First-principles data

We ran r2SCAN meta-GGA on ScRhCoSi2 in I-4m2 and found that its mean density of states in a window of roughly ±0.4 eV centred on E_F is 0.443 states/eV per atom.

When NbFeAs in P-62m is calculated with HSE06 hybrid DFT (remark: not the ground state; doubtful: it relaxed to a cell whose proportions differ from the given one's by over 8%), the ΔE_f is -0.4 eV per atom.

When cubic CaSiSe3 in Pm-3m is calculated with HSE06 hybrid DFT, the ΔE_f is -0.6 eV per atom.

When trigonal Al4In2P3Sb3 in P3m1 is calculated with HSE06 hybrid DFT, the theoretical bandgap is 0.3 eV.

When orthorhombic Ag3Ni5 in Fmmm (-1.2% [100] uniaxial strain) is calculated with DFT (PBEsol), the mean density of states in a window of roughly ±0.2 eV centred on E_F is 1.396 states/eV per atom, the spin polarization near E_F is -64.97 %, the maximum site-projected spin moment is 0.480 μ_B, the energy difference ΔE with respect to the unstrained lattice is 1.027 meV per atom and the uniaxial stress (+ tensile, − compressive) is -2.291 GPa.

We ran mBEEF on orthorhombic Al2In3Sb4As in Imm2 and found that its m_h* (harmonic average over directions) is 0.090 m_e.

When Zn2HgS2Te in I-4m2 (at 6 GPa) is calculated with HSE06 hybrid DFT, the volume per atom is 23 Å³/atom.

When Pd5AuCu8 in Amm2 (at 2.5 GPa) is calculated with v2-sregTM, the mean density of states in a window of roughly ±0.4 eV centred on E_F is 0.410 states/eV per atom.

When cubic NiCo7 in Fm-3m is calculated with DFT (PBEsol), the C44 is 160.3 GPa, the maximum site-projected spin moment is 1.623 μ_B, the polycrystalline Poisson's ratio ν (Hill average) is 0.305, the polycrystalline P-wave velocity is 6.271 km s⁻¹, the polycrystalline shear wave velocity is 3.323 km s⁻¹ and the elastic-constant Debye temperature T_D is 507.1 K.

When NiWSe4 in P2/c (-1.5% uniaxial strain along [100]) is calculated with r2SCAN meta-GGA, the mean density of states in a window of roughly ±0.4 eV centred on E_F is 0.627 states/eV per atom, the energy difference ΔE with respect to the unstrained lattice is 1.077 meV per atom and the uniaxial stress (+ tensile, − compressive) is -1.150 GPa.

When D03 Fe3Si is calculated with r2SCAN meta-GGA, the incompressibility is 180 GPa.

When CdHg2Zn2Se5 in R3m is calculated with r2SCAN meta-GGA, the length of lattice vector a is 4.198 Å, the length of lattice vector c is 52.25 Å, the ρ_calc is 6.492 g/cm3 and the avg. NN distance r_NN is 2.551 Å.